Calculated properties

crystal; space group; method; bulk modulus K [GPa]; experiment
Th3SnO4; P4/mmm; PBEsol; 135; -
SiO2; Pn-3m, cubic; r²SCAN; 303; SiO2 (amorphous): bulk modulus = 36.5 GPa (isothermal)
Be2Fe6N; Fm-3m, cubic; r²SCAN; 166; -
SnGa2BeP4; I-42m, tetragonal; r²SCAN; 83; -